Task: estimate the HSE06 result for the Re(Ga) defect in wurtzite gallium nitride (P6₃mc) (charge +1, spin 1/2, about Cs symmetry, nucleus: Re with 4 N at 1.93 to 2.04 Å, part of the defect and with the most spin) (remark: transition-metal guests' couplings missed their lab check; the orbital term is left out, and may be large).
Answer: axial ¹⁸⁷Re hyperfine coupling b (A∥ = a + 2b) -213 MHz

Q: What does PBEsol on HSE06 geometries give for Re on Al's site in α-Al2O3 (R-3c) (charge -1, spin 1/2, about C1 symmetry, nucleus: Re with 6 O at 2.08 to 2.13 Å, part of the defect and with the most spin) (remark: transition-metal guests' couplings missed their lab check; the orbital term is left out, and may be large)?
A: The axial ¹⁸⁷Re hyperfine coupling b (A∥ = a + 2b) is -229 MHz.